Crystal  Symmetry  System  Method  Remark  Result
Si dangling bond with mixed back-bonding (two C, one N) near nitrided-SiO₂-covered 4H-SiC(112̄0)  -  0.6 Å into the 4H-SiC from interface 2, total charge 0, reaction: Si-H → bare Si + H in a nearby bond  r2SCAN meta-GGA  one path at one site in one model; the bonds that change differ from those named; only H's modes are counted; the same calculation in HSE06 missed its lab check  ZPE correction to the forward barrier (H) -0.061 eV; change in forward barrier height due to zero-point energy, deuterated -0.043 eV; zero-point vibrational energy correction to the reverse activation barrier, ordinary hydrogen (¹H) -0.083 eV; zero-point contribution to the barrier of the back reaction with deuterium -0.059 eV; ZPE(final state) − ZPE(initial state), H isotope 0.022 eV; reaction ZPE change, products minus reactants, with D 0.016 eV
gaseous SiHFBr2  -  name: dibromofluorosilane  B2GP-PLYP-D3(BJ)//ωB97X-D3(BJ)  not checked against measurements  adiabatic electron affinity (EA_a) 0.65 eV; negative-ion vertical detachment energy 2.65 eV
gaseous PHBr⁺  -  cation of: bromohydridophosphorus  ωB97M-V//ωB97X-D3(BJ)  -  spin multiplicity of the lowest electronic state 1
a-TiO₂ (4.1 OH/nm²)  -  reaction C2H3O2* + H2O → AcOH + OH* at a full inhibitor layer of acetic acid (bound by AcOH + OH* → C2H3O2* + H2O; 4.1 per nm²), in-plane cell area 1.46 nm², pressure of the gas 10 Pa  transition-state theory on ωB97M-V//r2SCAN+rVV10  r2SCAN+rVV10 missed its lab check on layers' densities and losses; includes a rearrangement of the surface; one patch of a glass that a learned potential made; the loss may only thin the layer  log10 of net reaction events per site per second at 150 °C, disregarding competing reactions -1.4; log10 of net reaction events per site per second at 250 °C, disregarding competing reactions 0.1; log10 of net reaction events per site per second at 350 °C, disregarding competing reactions 1.1; log10 of net reaction events per site per second at 450 °C, disregarding competing reactions 1.8
*CH₃Cl → *CH₃ + *Cl over Ru(0001)  -  -  rev-vdW-DF2  not checked against measurements  surface reaction energy ΔE, each adsorbate in its own cell -1.96 eV
amorphous 2:3:1 indium-gallium-zinc oxide  -  O atom (bonded to 1 In, 1 Ga and 1 Zn at 1.89 to 2.08 Å), non-defective cell, melt-quench realization 2  HSE06 on r2SCAN geometries  such values missed their lab check; a learned potential made the glass  ¹⁷O quadrupole coupling constant (C_Q) 5.66 MHz
non-crystalline In-Ga oxide of metal composition In:Ga = 1:1  -  Ga atom (bonded to 4 O; 2.78 Å from the defect) at interstitial H (charge -1; as a hydroxyl; nearest metals Ga at 2.4 Å, Ga at 2.5 Å, Ga at 2.5 Å, Ga at 2.8 Å and In at 2.9 Å)  r2SCAN meta-GGA  such values missed their lab check; a learned potential made the glass; it may ionize in a larger cell; metals trap two of the electrons, and in HSE06 such forms are almost never as stable as charge +1; includes a lasting rearrangement of the glass  C_Q(⁷¹Ga) -25.6 MHz; η (EFG) 0.81
Aurivillius-phase strontium bismuth tantalate  Cmc2₁  In_Sr  r2SCAN with HSE06 band edges + a polaron self-interaction correction  a charge may not be stable; this method missed its lab check on levels  ZPL for capture of a valence-band hole (initial charge state 0) 3.20 eV; Franck-Condon shift dFC for capture of a hole by a center of charge 0 1.29 eV; average vibrational quantum for hole capture by a center of charge 0 46 meV; Huang–Rhys factor (lower bound) for hole capture in the 0 charge state 28.1; classical activation energy for non-radiative capture of a hole by the defect with charge 0 0.71 eV; spectral width of the emission at T = 300 K (h⁺ capture, initial q = 0) 0.68 eV